Calculations on melt-quenched amorphous Al₂O₃/La₂O₃-doped HfO₂ (6 mol% Al₂O₃ and 3.3 mol% La₂O₃) with DFT-r2SCAN (remark: a learned potential made the glass) yield a dielectric constant κ (static) of 19.0. Calculations on melt-quenched amorphous Al₂O₃-HfO₂-La₂O₃-Nb₂O₅ (29.1 mol% HfO₂, 12 mol% La₂O₃ and 6.8 mol% Nb₂O₅, balance Al₂O₃) with r2SCAN+rVV10 (remark: a learned potential made the glass) yield a mass density (ρ) of 5.098 g/cm3, a Young's modulus (Y) of 125 GPa, an average cation coordination number of 5.25, a mean bond distance of 2.011 Å and an energy of formation ΔE_f of -3.37 eV per atom. Calculations on melt-quenched amorphous Hf₀.₅₉La₀.₂Si₀.₁₁Al₀.₁O₀.₈₃N₀.₆₈ with DFT-r2SCAN (remark: a learned potential made the glass) yield a dielectric constant κ (static) of 20.7. Calculations on amorphous Si59B41 oxynitride with 26% N with DFT-r2SCAN (remark: a learned potential made the glass) yield a dielectric constant κ (static) of 4.44. With r2SCAN+rVV10, we obtain for amorphous Ge33Sb33Se34 (remark: a learned potential made the glass) a mass density (ρ) of 5.306 g/cm3, a Young's modulus (Y) of 32.2 GPa, an average coordination number Z of 3.06, a mean bond distance of 2.607 Å and an energy of formation ΔE_f of -0.0291 eV per atom. Calculations on melt-quenched amorphous Si₀.₈₄Ba₀.₀₆B₀.₀₅Y₀.₀₅O₁.₃₃N₀.₃₇ with DFT-r2SCAN (remark: a learned potential made the glass) yield a dielectric constant κ (static) of 5.75. Calculations on melt-quenched amorphous Hf₀.₇₃Ti₀.₂₇O₂ with r2SCAN with HSE06's shift (remark: a learned potential made the glass) yield a calculated band gap energy by the Tauc method of 4.28 eV and an index of refraction (n) for 633 nm light of 2.176. Calculations on melt-quenched amorphous Ta₂O₅-Al₂O₃-Bi₂O₃-TiO₂ (20.6 mol% Al₂O₃, 19.6 mol% Bi₂O₃ and 13.1 mol% TiO₂, balance Ta₂O₅) with r2SCAN+rVV10 (remark: a learned potential made the glass) yield a mass density (ρ) of 7.058 g/cm3, a Young's modulus (Y) of 91.7 GPa, an average cation coordination number of 5.44, a mean bond distance of 2.019 Å and an energy of formation ΔE_f of -2.80 eV per atom. With DFT-r2SCAN, we obtain for melt-quenched amorphous Si₀.₆₅Sc₀.₂₉Y₀.₀₆O₁.₆₇N₀.₁₁ (remark: a learned potential made the glass) a per-atom formation energy of -3.028 eV per atom. Calculations on melt-quenched amorphous P₂O₅-doped SiO₂ (16.3 mol% P₂O₅) with r2SCAN with HSE06's shift (remark: a learned potential made the glass) yield a calculated band gap energy by the Tauc method of 7.75 eV and an index of refraction (n) for 633 nm light of 1.490. With r2SCAN+rVV10, we obtain for melt-quenched amorphous Al₀.₆₅La₀.₂₁B₀.₁₄O₁.₅ (remark: a learned potential made the glass) a mass density (ρ) of 3.888 g/cm3, a Young's modulus (Y) of 96.3 GPa, an average cation coordination number of 4.83, a mean bond distance of 1.993 Å and an energy of formation ΔE_f of -3.26 eV per atom. With DFT-r2SCAN, we obtain for melt-quenched amorphous Zr₀.₇₃Ti₀.₁₇Hf₀.₁O₂ (remark: a learned potential made the glass) a dielectric constant κ (static) of 26.2. With a learned potential, we obtain for melt-quenched amorphous Al₂O₃-SiO₂-La₂O₃ (37 mol% Al₂O₃ and 11.1 mol% La₂O₃, balance SiO₂) a mass density (ρ) of 3.246 g/cm3, a number density of atoms of 73.68 atoms/nm³ and an average cation coordination number of 4.604. Calculations on melt-quenched amorphous SiO₂-P₂O₅-TiO₂ (17.4 mol% TiO₂ and 8.7 mol% P₂O₅, balance SiO₂) with r2SCAN with HSE06's shift (remark: a learned potential made the glass) yield a calculated band gap energy by the Tauc method of 4.63 eV and an index of refraction (n) for 633 nm light of 1.567. With r2SCAN with HSE06's shift, we obtain for melt-quenched amorphous Hf₀.₅₉Si₀.₂₃Y₀.₁₈O₁.₃N₀.₄₁ (remark: a learned potential made the glass) a calculated band gap energy by the Tauc method of 4.20 eV and an index of refraction (n) for 633 nm light of 2.103. Calculations on melt-quenched amorphous HfO₂-Al₂O₃-Y₂O₃-Ta₂O₅ (22.6 mol% Al₂O₃, 18 mol% Y₂O₃ and 9.8 mol% Ta₂O₅, balance HfO₂) with r2SCAN+rVV10 (remark: a learned potential made the glass) yield a mass density (ρ) of 6.756 g/cm3, a Young's modulus (Y) of 139 GPa, an average cation coordination number of 5.90, a mean bond distance of 2.085 Å and an energy of formation ΔE_f of -3.53 eV per atom. Calculations on amorphous C54Si36H10 at 2.649 g/cm³ with r2SCAN with HSE06's shift (remark: a learned potential made the glass; this method failed a lab check: refractive index) yield an index of refraction (n) for 633 nm light of 2.591. Calculations on a-Zr₆₂Ni₂₁Cu₁₇ with DFT-r2SCAN (remark: a learned potential made the glass) yield a mass density (ρ) of 7.177 g/cm3, an average coordination number Z of 12.3, a mean bond distance of 2.975 Å and an energy of formation ΔE_f of -0.134 eV per atom. With r2SCAN with HSE06's shift, we obtain for melt-quenched amorphous ZnO-Ga₂O₃-SnO₂ (23.5 mol% Ga₂O₃ and 16 mol% SnO₂, balance ZnO) (remark: a learned potential made the glass) an index of refraction (n) for 633 nm light of 1.982. Calculations on melt-quenched amorphous ZnO-GeO₂-Ga₂O₃ (26 mol% GeO₂ and 4.2 mol% Ga₂O₃, balance ZnO) with r2SCAN with HSE06's shift (remark: a learned potential made the glass) yield an index of refraction (n) for 633 nm light of 1.906. With r2SCAN+rVV10, we obtain for melt-quenched amorphous As₄₀Se₃₇Sb₂₃ (remark: a learned potential made the glass) a mass density (ρ) of 5.030 g/cm3, a Young's modulus (Y) of 22.4 GPa, an average coordination number Z of 2.69, a mean bond distance of 2.570 Å and an energy of formation ΔE_f of -0.0271 eV per atom. With r2SCAN with HSE06's shift, we obtain for melt-quenched amorphous Se₈₄Ga₁₁Te₅ (remark: a learned potential made the glass) an index of refraction (n) for 1550 nm light of 2.875. With r2SCAN+rVV10, we obtain for melt-quenched amorphous HfO₂/La₂O₃/Al₂O₃-doped Ta₂O₅ (9.5 mol% HfO₂, 8.6 mol% La₂O₃ and 5.7 mol% Al₂O₃) (remark: a learned potential made the glass) a mass density (ρ) of 7.442 g/cm3, a Young's modulus (Y) of 90.6 GPa, an average cation coordination number of 5.86, a mean bond distance of 2.033 Å and an energy of formation ΔE_f of -3.14 eV per atom. Calculations on melt-quenched amorphous Ge₄₆Se₃₈As₁₆ with r2SCAN with HSE06's shift (remark: a learned potential made the glass; this method failed a lab check: Tauc gap, between like materials) yield a calculated band gap energy by the Tauc method of 0.684 eV.